We ran HSE06 on r2SCAN+rVV10 geometries on a Pca2_1 ZrO$_2$ (101) slab in vacuum (8 cation layers) (c-axis polarization, per 37 Å² cell: 1 extra F⁻ on the positive side, 1 extra H⁺ on the negative side) (remark: not checked against measurements) and found that its surface energy (mean of both faces, relative to the crystal and free HF at 0 K) is 1.04 J m⁻², its E − E$_{ref}$ (ref.: bulk monoclinic P21/c with isolated HF at 0 K) is 363.9 meV per cation, its parent bulk phase energy with the monoclinic (P21/c) bulk set to zero is 62.7 meV per cation and its ΔE per surface charge pair added by HF uptake, vs. the bare slab (negative if favorable) is -3.410 eV.
When polar orthorhombic (Pca21) Hf0.5Zr0.5O2 with Be on 6.25% of the cation sites and compensating vacancies on 3.12% of the O sites (stress-free, one quasi-random Hf15Zr15Be2O62 cell) is calculated with HSE (remark: not checked against measurements), the unit-cell edge length a is 5.248 Å, the lattice parameter b is 5.043 Å and the unit-cell parameter c is 5.087 Å.
When layered hexagonal ZnO doped with 8.33 cat% Mg, held flat (cell and ions relaxed to zero stress, single Zn$_{44}$Mg$_4$O$_{48}$ SQS cell) is calculated with HSE06 on r2SCAN+rVV10 geometries (remark: this method missed its lab check), the computed bandgap energy (counting any defect levels) is 2.83 eV.
When the elementary step Al(Me-amd)(CH$_3$)* → Al(CH$_3$)* + Me-amd* on the Al/Rh-terminated RhAl (110) facet (Me-amd: N,N'-dimethylacetamidinate) is calculated with optB88-vdW//rev-vdW-DF2 (remark: this method puts whole depositions too far uphill), the surface reaction energy ΔE, each adsorbate in its own cell is 0.24 eV.